First-principles data

The reaction Si-N + H2S → Si-SH + H-N of one molecule with one Si-N bond in Si2N2O in non-crystalline form (at one 1.72 Å bond picked for a low transition state, with the attacked Si bonded to 1 O and 3 N, and the leaving N to 3 Si at angles of 87° and 122° to the bond) was studied in r2SCAN on r2SCAN+rVV10 geometries (remark: not checked against measurements; a learned potential made the glass), where its energy of the molecule beside the bond before it reacts (relative to the free gas and the empty glass) equals 0.75 eV. The reaction Si-O + NH3 → Si-NH2 + H-O of one molecule with one Si-O bond in Hf2Si2O5N2 in non-crystalline form (at one 1.6 Å bond picked as typical, with the attacked Si bonded to 2 O and 2 N, and the leaving O to 1 Si and 2 Hf at angles of 94° and 154° to the bond) was studied in rev-vdW-DF2 on r2SCAN+rVV10 geometries (remark: not checked against measurements; a learned potential made the glass; other bonds change too; the search is unsure in glasses with a metal), where its energy of the molecule beside the bond before it reacts (relative to the free gas and the empty glass) equals 0.45 eV. The reaction Si-O + H2S → Si-SH + H-O of one molecule with one Si-O bond in BPSG with an atomic ratio B:P:Si = 3:2:14 (modeled as Si28B6P4O75) (at one 1.61 Å bond picked as typical, with the attacked Si bonded to 4 O, and the leaving O to 2 Si at an angle of 150° to the bond) was studied in r2SCAN on r2SCAN+rVV10 geometries (remark: not checked against measurements; the glass is a bond-switching model), where its energy of the molecule beside the bond before it reacts (relative to the free gas and the empty glass) equals -0.02 eV. The reaction Si-O + HBr → Si-Br + H-O of one molecule with one Si-O bond in bond-switch-generated a-SiO2 of normal density (at one 1.62 Å bond picked for a low transition state, with the attacked Si bonded to 4 O, and the leaving O to 2 Si at an angle of 122° to the bond) was studied in PBE0-D3(BJ) on r2SCAN+rVV10 geometries (remark: not checked against measurements; the glass is a bond-switching model), where its energy of the molecule beside the bond before it reacts (relative to the free gas and the empty glass) equals 0.14 eV.